Calculated properties

We ran LDA on Co3Mo4 (space group #191) and found that its average volume per atom is 12.7 Å³/atom.